DFT results

Pt6AlIn (I4/mmm, no. 139)
functional: WC
density of states within about 0.4 eV of the Fermi energy: 0.639 states/eV per atom

CoNi3In2 (Cm, no. 8)
functional: HSE
density of states within about 0.4 eV of the Fermi energy: 0.284 states/eV per atom
electron spin polarization in an energy window around EF: -6.62 %
largest atomic spin magnetic moment: 1.882 Bohr magnetons

Sc3As2Se (P6_3/mmc, no. 194), +1.5% uniaxial strain along [0001]
functional: vdW-DF-cx
density of states within about 0.4 eV of the Fermi energy: 0.334 states/eV per atom

Ta4Ru2NiAl9 (P4mm)
functional: LDA
density of states within about 0.4 eV of the Fermi energy: 0.686 states/eV per atom